Relaxed structures from a DFT study of these cases:
- a Si vacancy with added 2 H near the interface of amorphous SiO2 on amorphous InGaZnO4
- a Si vacancy near the interface of amorphous SiO2 on amorphous InGaZnO4

They can include metastable forms and reference structures, such as a clean host or a free molecule. Learned potentials proposed many of the starting structures, and made any amorphous part.

A periodic cell (Ga20H2In20O150Si34Zn20, charge +1, net moment 1 μB), relaxed in r2SCAN:
246
Lattice="11 0 0 0 11 0 0 0 26.3236" pbc="T T T"
Si 9.303 10.113 0.088
O 4.739 10.323 0.054
O 7.611 10.003 0.176
O 9.758 0.584 0.412
O 6.705 1.921 0.39
Zn 0.464 5.811 0.544
O 1.554 7.507 0.51
Zn 8.83 2.178 0.576
O 4.63 3.792 0.555
Ga 6.262 0.188 0.726
O 2.154 2.542 0.712
O 2.092 10.454 0.821
In 5.402 5.833 0.922
O 9.566 6.056 0.982
O 6.663 7.489 1.121
O 10.001 9.075 1.155
In 8.648 7.594 1.895
Ga 0.913 8.765 1.883
Zn 3.008 3.907 1.965
O 9.047 3.284 2.136
In 1.908 1.048 2.189
O 1.076 4.778 2.168
O 6.043 10.817 2.494
O 4.303 5.446 2.677
Zn 4.615 9.414 2.7
Ga 10.688 3.663 2.821
O 2.711 8.492 2.826
O 5.983 2.878 3.15
O 10.947 7.542 3.091
O 0.715 10.273 3.163
O 0.45 2.064 3.298
O 3.144 2.553 3.431
Zn 7.851 2.568 3.433
O 3.512 10.965 3.35
Zn 3.664 7.025 3.74
O 8.14 8.568 3.655
Ga 5.563 4.549 3.779
Zn 0.808 5.963 3.849
Zn 7.445 10.338 3.816
O 7.019 5.675 3.898
In 5.046 1.242 4.032
Ga 2.248 9.869 4.141
O 8.538 0.909 4.173
O 5.125 8.264 4.273
O 10.343 4.613 4.438
In 10.618 0.651 4.607
Zn 6.839 7.447 4.85
In 9.938 8.242 4.794
O 2.398 6.189 4.938
Ga 2.527 2.214 5.152
O 6.24 10.928 5.29
O 1.69 0.574 5.424
O 4.785 4.611 5.442
In 8.393 4.97 5.378
O 7.298 3.191 5.547
O 2.588 9.063 5.714
O 10.095 10.002 5.787
O 4.2 1.841 5.937
O 8.594 6.978 5.864
Zn 5.089 9.377 5.957
O 0.185 7.135 6.123
O 10.123 1.935 6.231
O 1.824 3.603 6.161
Zn 10.871 3.734 6.209
In 7.936 1.25 6.309
Ga 3.142 4.971 6.253
Ga 1.924 7.54 6.487
Ga 5.642 3.54 6.753
O 6.208 7.991 6.956
O 9.493 4.799 7.285
In 2.048 10.538 7.279
O 3.1 6.436 7.41
Ga 9.963 6.687 7.475
O 4.238 10.169 7.544
O 6.175 1.891 7.576
Ga 4.579 0.987 7.711
O 6.607 4.902 7.695
Zn 9.894 9.978 7.718
O 3.965 3.972 7.798
O 7.893 10.683 7.87
Ga 7.449 8.828 8.028
Zn 5.418 6.492 8.101
Zn 10.514 1.778 8.214
O 1.63 8.654 8.205
O 9.191 8.209 8.264
O 0.327 0.039 8.422
O 2.818 1.306 8.39
O 8.619 2.195 8.373
Ga 2.519 3.133 8.549
Ga 7.981 3.961 8.611
O 0.681 3.306 8.806
O 0.333 6.234 8.768
Ga 7.115 1.16 9.265
In 2.271 6.981 9.381
O 4.427 7.52 9.465
O 5.192 0.611 9.631
Ga 10.77 4.728 9.611
In 4.769 9.539 9.69
O 6.815 8.878 9.768
O 6.859 3.032 9.925
O 8.926 4.94 9.907
Zn 0.863 9.578 9.892
O 3.304 3.118 10.342
Zn 5.173 3.801 10.434
O 6.087 5.647 10.662
O 2.851 10.069 10.666
O 10.223 10.154 10.75
In 3.075 1.096 10.772
O 3.176 5.782 10.813
O 7.75 0.482 10.928
O 1.321 8.031 11.114
In 8.316 9.39 11.104
O 0.49 4.91 11.314
Ga 7.849 5.697 11.258
Ga 4.707 6.694 11.295
O 9.728 2.433 11.361
Ga 10.437 0.76 11.636
Zn 2.357 4.251 11.615
O 8.684 7.275 11.737
O 1.188 1.375 11.802
In 7.72 2.453 11.846
O 4.728 8.528 11.953
O 5.595 2.691 12.205
In 0.335 6.779 12.419
Zn 10.531 3.743 12.546
In 2.631 8.955 12.615
O 7.73 4.483 12.658
O 3.566 1.137 12.903
O 4.644 5.829 13.171
O 5.946 0.283 13.327
O 7.414 9.196 13.342
Ga 5.584 9.453 13.32
O 9.81 10.91 13.287
Si 5.034 1.654 13.37
O 2.472 4.271 13.508
O 2.238 6.969 13.479
O 10.268 5.448 13.616
O 10.459 8.319 13.619
Zn 8.579 7.672 13.667
O 1.322 10.226 13.764
In 1.718 1.532 13.88
In 6.014 4.288 13.91
Si 3.16 5.682 13.939
Zn 7.856 0.077 13.999
O 8.205 1.983 14.044
O 10.853 2.571 14.058
Si 10.772 9.832 14.075
O 4.101 9.253 14.427
O 5.171 2.541 14.679
Si 9.486 2.473 14.936
Si 9.81 5.38 15.157
O 8.677 6.596 15.278
O 9.144 3.96 15.485
O 3.464 5.73 15.531
O 10.298 9.962 15.637
O 6.33 5.342 15.687
O 2.156 1.7 15.818
H 7.979 6.676 15.986
Si 4.177 9.623 16.031
O 0.055 5.658 16.121
O 5.411 10.668 16.111
O 9.8 1.5 16.187
O 7.89 10.806 16.376
O 6.83 4.565 16.634
O 2.837 10.277 16.621
Si 9.51 10.975 16.622
O 4.622 8.343 16.882
O 4.278 3.696 17.031
Si 3.616 5.153 17.033
Si 2.498 0.822 17.097
Si 6.492 0.212 17.175
O 7.035 7.316 17.243
O 6.286 1.794 17.372
Si 0.572 5.518 17.639
O 2.123 5.074 17.679
O 3.784 1.345 17.95
Si 4.912 2.51 17.905
Si 5.495 7.403 17.855
H 7.678 7.448 17.948
O 4.602 6.071 17.953
O 1.263 0.799 18.14
O 9.897 10.702 18.151
O 0.429 7.001 18.283
O 10.615 4.497 18.452
O 6.436 10.476 18.613
Si 10.923 0.653 19.005
O 10.109 2.031 19.215
O 5.811 8.047 19.324
O 5.289 3.071 19.381
O 2.528 8.064 19.538
Si 10.36 3.533 19.73
Si 1.07 7.371 19.711
Si 5.845 9.601 19.846
O 4.293 9.914 20.192
O 0.267 0.016 20.434
O 3.119 4.086 20.426
O 0.108 8.4 20.5
Si 4.694 3.854 20.647
O 9.121 4.066 20.647
O 1.245 6.013 20.554
O 0.672 3.476 20.662
O 5.322 5.341 20.84
Si 3.297 8.786 20.78
Si 1.747 4.581 21.088
O 6.669 9.843 21.202
Si 0.595 9.718 21.325
O 4.04 7.632 21.651
O 2.174 9.552 21.656
O 4.939 3.003 21.998
Si 5.021 6.4 22.029
Si 8.813 3.969 22.237
O 6.465 6.994 22.401
O 7.521 3.048 22.501
O 1.892 4.734 22.682
O 10.833 9.831 22.721
O 8.89 8.059 22.816
Si 6.739 10.391 22.752
O 6.059 0.851 22.883
O 8.534 5.431 22.934
Si 6.092 2.452 22.984
O 10.146 3.435 22.978
O 8.329 10.623 23.028
Si 7.85 6.891 23.188
O 4.357 5.57 23.282
Si 9.42 9.494 23.387
O 6.101 9.375 23.811
Si 2.914 5.074 23.875
O 5.765 2.93 24.501
Si 10.556 3.459 24.551
O 2.37 6.362 24.715
O 0.726 2.376 24.806
O 2.966 3.71 24.764
O 7.581 6.92 24.799
O 9.654 9.448 24.975
O 2.971 0.939 25.124
O 10.891 4.952 25.144
O 2.82 9.108 25.072
O 9.118 3.193 25.3
Si 2.235 2.392 25.416
In 8.7 5.286 25.638
In 6.199 8.473 25.619
Si 2.755 7.595 25.699
Si 3.139 10.495 25.896
Si 5.935 3.243 26.08
O 4.311 7.31 26.174
O 6.874 4.573 26.32

A periodic cell (Ga20H2In20O150Si34Zn20, charge +2), relaxed in r2SCAN:
246
Lattice="11 0 0 0 11 0 0 0 26.3236" pbc="T T T"
O 6.875 4.59 0.018
Si 9.304 10.137 0.097
O 4.732 10.338 0.074
O 7.612 10.02 0.186
O 9.758 0.606 0.428
O 6.708 1.94 0.41
Zn 0.465 5.83 0.541
O 1.557 7.522 0.516
Zn 8.833 2.203 0.581
O 4.63 3.809 0.572
Ga 6.263 0.205 0.728
O 2.155 2.551 0.724
O 2.082 10.461 0.828
In 5.403 5.853 0.929
O 9.57 6.073 0.995
O 6.663 7.511 1.13
O 10.006 9.099 1.163
In 8.65 7.619 1.891
Ga 0.917 8.794 1.872
Zn 3.014 3.922 1.966
In 1.912 1.061 2.197
O 9.065 3.3 2.151
O 1.083 4.792 2.167
O 6.049 10.836 2.5
O 4.314 5.461 2.692
Zn 4.62 9.434 2.683
Ga 10.708 3.672 2.832
O 2.727 8.512 2.818
O 10.963 7.566 3.094
O 5.998 2.894 3.169
O 0.726 10.291 3.174
O 0.473 2.082 3.322
Zn 7.865 2.571 3.431
O 3.514 10.989 3.357
O 3.153 2.593 3.461
Zn 3.672 7.048 3.73
O 8.15 8.577 3.664
Ga 5.566 4.563 3.789
Zn 0.818 5.984 3.828
Zn 7.454 10.347 3.812
O 7.024 5.68 3.919
In 5.06 1.252 4.03
Ga 2.261 9.871 4.138
O 8.555 0.915 4.182
O 5.133 8.282 4.267
O 10.39 4.608 4.47
In 10.637 0.661 4.616
Zn 6.847 7.456 4.849
In 9.95 8.252 4.796
O 2.408 6.192 4.925
Ga 2.554 2.223 5.172
O 6.25 10.94 5.289
O 1.71 0.596 5.44
In 8.425 4.977 5.368
O 4.795 4.617 5.472
O 7.323 3.2 5.564
O 2.579 9.061 5.714
O 10.131 10.005 5.798
O 4.237 1.884 5.946
O 8.607 6.984 5.871
Zn 5.096 9.389 5.941
O 0.186 7.125 6.128
O 10.148 1.944 6.247
Zn 10.903 3.738 6.247
Ga 3.161 5.013 6.225
In 7.954 1.246 6.304
O 1.908 3.588 6.307
Ga 1.913 7.548 6.501
Ga 5.689 3.535 6.741
O 6.22 8 6.943
O 9.497 4.801 7.296
In 2.045 10.54 7.277
O 3.049 6.397 7.427
Ga 9.957 6.696 7.479
O 4.242 10.183 7.523
O 6.202 1.874 7.567
Ga 4.583 1.002 7.695
O 6.64 4.912 7.697
Zn 9.905 9.974 7.722
O 7.912 10.688 7.863
O 4.104 3.949 7.964
Ga 7.456 8.848 8.008
Zn 5.51 6.527 8.136
Zn 10.514 1.763 8.23
O 1.631 8.654 8.203
O 9.187 8.213 8.278
O 0.332 0.032 8.447
O 2.812 1.312 8.354
O 8.63 2.189 8.395
Ga 2.488 3.136 8.47
Ga 8.023 3.962 8.59
O 0.655 3.312 8.796
O 0.312 6.252 8.795
Ga 7.104 1.177 9.254
In 2.252 6.986 9.384
O 4.405 7.553 9.421
O 5.174 0.633 9.618
Ga 10.781 4.732 9.627
O 6.789 8.883 9.741
In 4.749 9.569 9.653
O 6.818 3.072 9.889
Zn 5.073 3.918 9.902
O 8.938 4.908 9.932
Zn 0.858 9.592 9.897
O 3.237 3.127 10.31
O 6.081 5.707 10.548
O 2.83 10.091 10.647
In 3.073 1.122 10.755
O 3.198 5.806 10.809
O 10.204 10.135 10.767
O 7.733 0.491 10.919
O 1.313 8.037 11.125
In 8.291 9.383 11.069
Ga 7.819 5.705 11.209
Ga 4.721 6.749 11.226
O 0.522 4.907 11.329
O 9.704 2.422 11.392
Ga 10.404 0.742 11.642
Zn 2.411 4.263 11.623
O 8.666 7.269 11.701
O 1.163 1.332 11.819
In 7.677 2.488 11.797
O 4.715 8.556 11.93
O 5.571 2.605 12.18
In 0.334 6.773 12.424
Zn 10.598 3.699 12.53
O 7.635 4.524 12.638
In 2.627 8.981 12.592
O 3.553 1.049 12.899
O 4.673 5.945 13.178
O 7.406 9.18 13.322
Ga 5.58 9.435 13.317
O 9.809 10.891 13.317
O 5.947 0.257 13.383
Si 5.011 1.604 13.368
O 2.551 4.338 13.511
O 2.229 7.019 13.514
O 10.245 5.418 13.603
Zn 8.535 7.637 13.622
O 10.414 8.268 13.648
In 5.825 4.25 13.661
O 1.292 10.162 13.804
In 1.698 1.399 13.885
Si 3.183 5.76 13.949
Zn 7.86 0.087 13.956
O 8.23 1.997 14.026
O 10.899 2.576 14.079
Si 10.735 9.781 14.105
O 4.108 9.241 14.439
O 5.093 2.562 14.643
Si 9.518 2.43 14.918
Si 9.782 5.385 15.135
O 8.504 6.463 15.201
O 9.213 3.926 15.533
O 3.571 5.76 15.533
O 10.245 9.905 15.663
O 2.182 1.589 15.807
O 6.487 4.78 15.783
H 7.949 6.659 16.014
Si 4.214 9.604 16.04
O 10.959 5.772 16.136
O 5.373 10.73 16.124
O 9.821 1.459 16.168
O 7.16 3.878 16.271
O 7.859 10.84 16.385
Si 9.483 10.952 16.636
O 2.872 10.188 16.7
O 4.804 8.329 16.819
Si 3.587 5.172 17.043
Si 2.487 0.744 17.116
O 4.282 3.725 17.065
Si 6.467 0.252 17.18
O 7.047 6.999 17.325
O 6.235 1.841 17.386
O 2.069 5.091 17.602
Si 0.523 5.563 17.637
Si 5.52 7.369 17.89
O 3.734 1.345 17.985
Si 4.846 2.511 17.959
O 4.542 6.096 17.99
H 7.689 7.101 18.037
O 1.232 0.729 18.127
O 9.85 10.7 18.172
O 0.414 7.033 18.303
O 10.584 4.524 18.444
O 6.42 10.528 18.621
Si 10.898 0.645 19.01
O 10.116 2.048 19.181
O 5.875 8.074 19.308
O 5.254 3.071 19.418
O 2.521 8.07 19.548
Si 10.351 3.543 19.723
Si 1.058 7.392 19.734
Si 5.856 9.627 19.85
O 4.296 9.909 20.168
O 3.105 4.119 20.435
O 0.24 0.039 20.451
O 0.104 8.424 20.521
O 0.665 3.49 20.65
O 9.109 4.064 20.64
O 1.221 6.025 20.563
Si 4.674 3.873 20.685
Si 3.293 8.801 20.783
O 5.32 5.355 20.852
Si 1.728 4.597 21.103
O 6.667 9.87 21.209
Si 0.592 9.745 21.342
O 4.044 7.65 21.648
O 2.177 9.585 21.65
O 4.915 3.023 22.032
Si 5.018 6.418 22.042
Si 8.806 3.984 22.237
O 6.461 7.013 22.413
O 7.505 3.075 22.502
O 1.875 4.742 22.695
O 10.84 9.851 22.743
O 8.888 8.083 22.822
Si 6.742 10.415 22.763
O 6.056 0.872 22.892
O 8.537 5.454 22.916
Si 6.085 2.472 23.003
O 10.138 3.448 22.978
O 8.333 10.646 23.032
Si 7.853 6.909 23.191
O 4.343 5.586 23.284
Si 9.42 9.515 23.397
O 6.103 9.396 23.82
Si 2.903 5.086 23.885
O 5.768 2.948 24.521
Si 10.549 3.475 24.553
O 2.363 6.375 24.722
O 0.72 2.394 24.816
O 2.962 3.723 24.776
O 7.584 6.929 24.802
O 9.65 9.468 24.986
O 2.964 0.951 25.135
O 10.883 4.97 25.145
O 2.821 9.122 25.076
O 9.11 3.212 25.301
Si 2.229 2.404 25.426
In 6.203 8.487 25.622
In 8.7 5.303 25.651
Si 2.755 7.609 25.703
Si 3.134 10.506 25.904
Si 5.936 3.261 26.099
O 4.313 7.322 26.175

A periodic cell (Ga20H2In20O150Si34Zn20, charge +2, net moment 2 μB), relaxed in r2SCAN:
246
Lattice="11 0 0 0 11 0 0 0 26.3236" pbc="T T T"
Si 9.32 10.106 0.078
O 4.74 10.299 0.072
O 7.626 9.99 0.173
O 9.778 0.564 0.46
O 6.729 1.91 0.451
Zn 0.455 5.804 0.544
O 1.547 7.494 0.51
Zn 8.847 2.157 0.577
O 4.639 3.758 0.584
Ga 6.273 0.168 0.725
O 2.138 2.537 0.735
O 2.082 10.44 0.842
In 5.395 5.817 0.901
O 9.552 6.047 0.977
O 6.628 7.494 1.133
O 10.01 9.05 1.135
In 8.621 7.593 1.864
Ga 0.894 8.759 1.861
Zn 3.008 3.9 1.966
O 9.063 3.291 2.125
In 1.878 1.043 2.201
O 1.076 4.78 2.184
O 6.023 10.828 2.499
O 4.289 5.449 2.669
Zn 4.603 9.416 2.687
Ga 10.693 3.67 2.829
O 2.698 8.481 2.819
O 10.943 7.546 3.091
O 5.978 2.89 3.18
O 0.684 10.267 3.192
O 0.441 2.073 3.353
O 3.132 2.544 3.437
Zn 7.837 2.577 3.374
O 3.48 10.957 3.366
O 8.135 8.593 3.623
Zn 3.665 7.022 3.733
Ga 5.542 4.567 3.78
Zn 0.811 5.977 3.842
Zn 7.442 10.358 3.788
O 6.996 5.697 3.881
In 5.004 1.254 4.018
Ga 2.233 9.83 4.123
O 8.53 0.952 4.177
O 5.111 8.281 4.278
O 10.335 4.615 4.448
In 10.595 0.655 4.634
Zn 6.839 7.484 4.83
In 9.928 8.282 4.768
O 2.385 6.222 4.953
Ga 2.492 2.224 5.157
In 8.386 4.996 5.321
O 6.233 10.945 5.274
O 4.762 4.617 5.441
O 1.611 0.616 5.478
O 7.28 3.225 5.606
O 2.593 9.101 5.724
O 8.591 7.004 5.833
O 9.955 10.047 5.79
O 4.163 1.821 5.935
Zn 5.065 9.397 5.96
O 1.784 3.639 6.117
O 0.184 7.22 6.125
Zn 10.853 3.774 6.236
In 7.824 1.217 6.261
Ga 3.118 4.977 6.252
O 10.035 1.972 6.357
Ga 1.938 7.567 6.489
Ga 5.636 3.57 6.762
O 6.209 8.041 6.956
O 9.461 4.856 7.251
In 2.059 10.56 7.3
O 3.154 6.472 7.398
Ga 9.952 6.741 7.452
O 6.152 1.892 7.586
O 4.247 10.178 7.573
Ga 4.54 1.002 7.709
O 6.542 4.96 7.717
Zn 9.889 10.002 7.729
O 3.939 3.973 7.779
O 7.85 10.752 7.912
Zn 5.302 6.56 7.999
Ga 7.424 8.86 8.069
O 1.644 8.68 8.217
Zn 10.598 1.8 8.319
O 8.709 2.327 8.301
O 9.172 8.25 8.258
O 0.321 0.045 8.431
O 2.804 1.318 8.412
Ga 8.002 4.097 8.521
Ga 2.559 3.137 8.629
O 0.34 6.254 8.72
O 0.716 3.356 8.838
Ga 7.018 1.081 9.263
In 2.258 7.014 9.384
O 4.439 7.526 9.491
Ga 10.784 4.782 9.626
O 5.163 0.623 9.664
O 6.976 2.997 9.832
O 6.838 8.917 9.818
In 4.771 9.54 9.769
O 8.935 5.01 9.851
Zn 0.923 9.625 9.953
O 3.381 3.122 10.379
Zn 5.265 3.775 10.44
O 3.151 5.745 10.741
O 2.883 10.106 10.736
O 6.113 5.607 10.801
O 10.305 10.234 10.812
O 7.761 0.486 10.875
In 3.152 1.119 10.917
O 1.359 8.044 11.13
In 8.392 9.43 11.14
Ga 7.924 5.765 11.24
O 9.816 2.454 11.32
O 0.427 4.977 11.347
Ga 4.667 6.661 11.284
Zn 2.283 4.264 11.569
Ga 10.58 0.823 11.732
O 8.849 7.291 11.709
In 7.818 2.405 11.789
O 1.279 1.542 11.887
O 4.726 8.458 12.015
O 5.724 2.669 12.158
In 0.216 6.881 12.4
Zn 10.348 3.878 12.572
O 7.904 4.451 12.567
In 2.653 8.919 12.705
O 3.629 1.336 13.012
O 4.464 5.583 13.079
O 7.529 9.293 13.209
O 9.877 0.023 13.328
O 5.948 0.277 13.422
Si 5.153 1.712 13.41
Ga 5.661 9.326 13.425
O 2.302 4.153 13.509
O 2.175 6.864 13.49
In 6.122 4.418 13.711
O 10.176 5.576 13.677
Zn 8.574 7.688 13.728
O 10.422 8.401 13.657
O 1.364 10.216 13.717
In 1.803 2.01 13.928
Si 3.047 5.556 13.949
Zn 7.889 0.109 13.987
O 8.193 2.026 14.011
O 6.761 6.6 13.995
O 10.781 2.756 14.113
Si 10.829 9.907 14.086
O 5.83 7.423 14.434
O 4.061 9.367 14.438
O 5.356 2.747 14.633
Si 9.405 2.572 14.958
Si 9.793 5.425 15.231
O 8.935 4.065 15.478
O 3.424 5.565 15.527
O 8.853 6.749 15.553
O 10.39 10.083 15.652
O 2.215 1.795 15.863
Si 4.176 9.689 16.041
O 0.121 5.431 16.116
O 5.412 10.734 16.137
O 9.726 1.61 16.216
H 8.08 6.731 16.166
O 7.919 10.809 16.337
Si 9.534 0.051 16.611
O 2.862 10.34 16.695
O 4.705 8.381 16.822
Si 2.515 0.894 17.135
O 4.555 3.789 17.081
Si 3.551 5.044 17.058
Si 6.543 0.215 17.175
O 6.68 6.601 17.167
O 6.364 1.803 17.403
Si 0.601 5.357 17.648
O 2.083 4.703 17.657
H 7.013 5.907 17.75
Si 5.336 7.317 17.842
O 3.807 1.437 17.98
Si 5.002 2.518 17.965
O 4.229 6.161 18.025
O 9.903 10.758 18.138
O 1.266 0.889 18.161
O 0.635 6.883 18.196
O 10.536 4.5 18.51
O 6.502 10.461 18.601
Si 10.928 0.673 19.022
O 5.85 8.011 19.22
O 10.083 2.025 19.289
O 5.379 3.04 19.452
O 2.621 8.073 19.499
Si 1.19 7.325 19.642
Si 10.323 3.528 19.792
Si 5.909 9.549 19.803
O 4.368 9.895 20.171
O 3.127 3.943 20.438
O 0.19 8.343 20.405
O 0.28 10.973 20.417
O 1.389 5.987 20.513
O 0.65 3.491 20.694
Si 4.704 3.801 20.697
O 9.084 4.066 20.706
O 5.275 5.315 20.848
Si 3.353 8.787 20.763
Si 1.786 4.541 21.086
O 6.724 9.75 21.172
Si 0.628 9.657 21.27
O 2.21 9.541 21.617
O 4.085 7.637 21.651
Si 5.027 6.383 22.043
O 4.947 2.983 22.063
Si 8.809 3.938 22.299
O 6.494 6.931 22.392
O 7.527 3.011 22.567
O 1.922 4.713 22.679
O 10.863 9.73 22.67
Si 6.775 10.334 22.711
O 6.083 0.793 22.831
O 8.91 8.008 22.845
Si 6.102 2.386 23.016
O 10.161 3.402 22.999
O 8.536 5.385 23.041
O 8.363 10.581 22.987
Si 7.851 6.864 23.223
O 4.368 5.572 23.311
Si 9.453 9.457 23.365
O 6.133 9.335 23.788
Si 2.918 5.067 23.885
O 5.759 2.812 24.547
Si 10.57 3.43 24.57
O 2.353 6.359 24.706
O 0.739 2.346 24.822
O 2.967 3.713 24.794
O 7.564 6.918 24.83
O 9.692 9.478 24.956
O 2.812 9.105 25.084
O 2.988 0.935 25.161
O 10.903 4.923 25.163
O 9.128 3.166 25.31
Si 2.243 2.386 25.437
In 8.701 5.26 25.625
In 6.183 8.464 25.61
Si 2.744 7.584 25.694
Si 3.136 10.483 25.916
Si 5.94 3.206 26.104
O 4.3 7.292 26.164
O 6.864 4.553 26.298

A periodic cell (Ga20H2In20O150Si34Zn20), relaxed in r2SCAN:
246
Lattice="11 0 0 0 11 0 0 0 26.3236" pbc="T T T"
O 7.636 9.985 0.149
Si 9.328 10.085 0.065
O 9.785 0.561 0.36
O 6.741 1.908 0.434
O 1.554 7.514 0.512
Zn 8.863 2.146 0.608
O 4.648 3.77 0.569
Zn 0.471 5.808 0.558
Ga 6.296 0.168 0.728
O 2.177 2.547 0.709
O 2.163 10.48 0.817
In 5.409 5.817 0.928
O 9.568 6.059 0.965
O 6.663 7.478 1.124
O 10.01 9.058 1.148
In 8.649 7.584 1.898
Ga 0.912 8.733 1.917
Zn 2.998 3.91 1.985
O 9.031 3.29 2.134
In 1.93 1.048 2.189
O 1.072 4.776 2.173
O 6.05 10.783 2.483
O 4.29 5.44 2.671
Zn 4.626 9.396 2.736
Ga 10.679 3.658 2.818
O 2.706 8.484 2.838
O 5.967 2.871 3.135
O 10.931 7.519 3.093
O 0.726 10.263 3.147
O 0.42 2.039 3.241
O 3.13 2.535 3.421
Zn 7.84 2.576 3.446
O 3.531 10.952 3.357
O 8.137 8.56 3.647
Ga 5.545 4.536 3.785
Zn 3.659 7.016 3.757
Zn 7.456 10.331 3.816
O 6.997 5.667 3.889
Zn 0.79 5.947 3.887
In 5.055 1.234 4.041
O 8.541 0.906 4.153
Ga 2.25 9.881 4.153
O 5.121 8.248 4.291
O 10.32 4.607 4.42
In 10.623 0.651 4.597
In 9.93 8.234 4.801
O 2.388 6.197 4.947
Zn 6.836 7.441 4.865
Ga 2.541 2.212 5.161
O 6.246 10.914 5.277
O 1.699 0.567 5.403
O 4.751 4.597 5.435
In 8.366 4.96 5.375
O 7.283 3.168 5.519
O 2.593 9.068 5.719
O 8.586 6.97 5.843
O 10.095 10.001 5.769
O 4.216 1.851 5.931
Zn 5.094 9.38 5.982
O 1.789 3.624 6.072
O 0.192 7.135 6.121
O 10.129 1.92 6.222
Zn 10.856 3.723 6.204
In 7.945 1.243 6.303
Ga 3.11 4.96 6.264
Ga 1.929 7.553 6.505
Ga 5.585 3.505 6.75
O 6.217 7.987 6.951
O 9.488 4.794 7.235
In 2.062 10.544 7.291
O 3.149 6.455 7.397
Ga 9.973 6.667 7.476
O 6.161 1.862 7.561
O 4.248 10.149 7.57
O 6.561 4.895 7.652
Zn 9.909 9.963 7.71
Ga 4.573 0.958 7.771
O 3.909 3.952 7.789
O 7.899 10.67 7.85
Zn 5.327 6.512 8.035
Ga 7.449 8.816 8.049
Zn 10.509 1.778 8.234
O 9.2 8.199 8.236
O 1.631 8.656 8.207
O 8.61 2.207 8.331
O 0.326 0.037 8.404
O 2.815 1.297 8.36
Ga 2.533 3.092 8.645
Ga 7.94 3.966 8.578
O 0.356 6.198 8.736
O 0.688 3.304 8.825
Ga 7.112 1.156 9.228
In 2.263 6.997 9.391
O 4.431 7.518 9.487
Ga 10.757 4.723 9.626
O 5.198 0.604 9.658
O 8.907 4.991 9.801
O 6.861 8.871 9.797
In 4.808 9.526 9.816
O 6.835 3.037 9.871
Zn 0.937 9.644 9.95
O 3.32 3.092 10.4
Zn 5.182 3.806 10.494
O 3.163 5.702 10.726
O 6.112 5.633 10.792
O 2.895 10.121 10.756
O 10.321 10.252 10.81
O 7.762 0.488 10.858
In 3.189 1.116 11.026
O 1.363 8.045 11.113
In 8.407 9.431 11.108
Ga 7.924 5.79 11.211
O 9.782 2.466 11.315
Ga 4.659 6.644 11.318
O 0.369 4.972 11.357
Zn 2.217 4.269 11.574
O 8.925 7.289 11.624
Ga 10.566 0.855 11.72
In 7.759 2.416 11.759
O 1.276 1.543 11.918
O 4.702 8.436 12.004
O 5.699 2.741 12.213
In 0.141 6.916 12.353
O 7.988 4.441 12.505
Zn 10.18 3.942 12.578
In 2.649 8.915 12.714
O 3.624 1.438 13.103
O 4.431 5.626 13.088
O 7.529 9.313 13.109
O 9.87 0.057 13.32
O 5.925 0.345 13.486
Si 5.172 1.79 13.49
O 2.271 4.194 13.518
O 2.129 6.891 13.487
Ga 5.699 9.039 13.507
O 10.359 8.421 13.647
In 6.178 4.539 13.72
O 10.146 5.639 13.708
Zn 8.524 7.668 13.732
O 1.342 10.188 13.719
Zn 7.835 0.137 13.84
O 6.877 6.561 13.755
In 1.764 2.095 13.941
Si 3.02 5.596 13.944
O 8.18 2.05 14.003
O 10.746 2.816 14.112
Si 10.797 9.918 14.069
O 4.057 9.367 14.44
O 6.034 7.487 14.546
O 5.392 2.875 14.677
Si 9.374 2.601 14.953
Si 9.753 5.465 15.253
O 8.899 4.095 15.484
O 3.375 5.598 15.536
O 10.372 10.108 15.643
O 8.86 6.791 15.651
O 2.156 1.846 15.887
Si 4.16 9.713 16.029
O 0.101 5.422 16.123
H 8.011 6.743 16.145
O 9.7 1.636 16.216
O 5.381 10.764 16.173
O 7.903 10.812 16.386
Si 9.511 0.072 16.596
O 2.838 10.377 16.671
O 4.658 8.421 16.859
Si 2.502 0.924 17.127
O 4.537 3.827 17.104
Si 3.528 5.075 17.056
Si 6.529 0.235 17.184
O 6.669 6.623 17.243
O 6.36 1.828 17.409
Si 0.588 5.368 17.642
O 2.068 4.715 17.677
Si 5.306 7.346 17.846
H 7.076 6.062 17.914
O 3.798 1.465 17.968
Si 4.996 2.542 17.953
O 4.188 6.197 18.032
O 9.914 10.778 18.123
O 1.284 0.907 18.198
O 0.63 6.897 18.193
O 10.525 4.525 18.53
O 6.474 10.503 18.629
Si 10.927 0.681 19.016
O 5.804 8.04 19.241
O 10.088 2.035 19.302
O 5.373 3.043 19.454
O 2.611 8.116 19.497
Si 1.195 7.34 19.63
Si 10.319 3.541 19.796
Si 5.888 9.576 19.812
O 4.355 9.935 20.215
O 0.184 8.338 20.409
O 0.259 10.971 20.417
O 3.119 3.922 20.464
O 1.424 6.006 20.5
O 0.639 3.521 20.71
Si 4.701 3.799 20.696
O 9.075 4.065 20.713
O 5.252 5.322 20.836
Si 3.342 8.81 20.771
Si 1.787 4.559 21.09
O 6.723 9.761 21.177
Si 0.612 9.658 21.269
O 4.072 7.648 21.649
O 2.191 9.547 21.631
Si 5.019 6.394 22.029
O 4.968 2.987 22.062
Si 8.811 3.928 22.307
O 6.494 6.926 22.363
O 7.543 2.98 22.571
O 1.914 4.756 22.681
O 10.847 9.727 22.668
Si 6.769 10.323 22.72
O 8.905 7.991 22.82
O 6.077 0.783 22.852
Si 6.109 2.379 23.025
O 10.164 3.405 23.008
O 8.52 5.374 23.036
O 8.356 10.565 23.011
Si 7.84 6.856 23.214
O 4.37 5.587 23.301
Si 9.444 9.432 23.369
O 6.13 9.302 23.774
Si 2.922 5.092 23.886
O 5.769 2.825 24.545
Si 10.584 3.44 24.58
O 2.369 6.38 24.713
O 0.763 2.362 24.806
O 2.985 3.727 24.769
O 7.557 6.912 24.816
O 9.692 9.409 24.956
O 3.017 0.954 25.107
O 2.839 9.116 25.07
O 10.919 4.937 25.154
O 9.152 3.172 25.332
Si 2.27 2.397 25.42
In 8.707 5.265 25.635
In 6.19 8.47 25.624
Si 2.758 7.606 25.707
Si 3.182 10.508 25.881
Si 5.953 3.211 26.108
O 4.31 7.303 26.183
O 6.875 4.558 26.294
O 4.795 10.322 26.312
